Computed values

When In$_7$N$_2$P$_3$As$_2$ in Imm2 is calculated with PET-OMat-S (machine-learned potential), the K$_0$ is 65 GPa.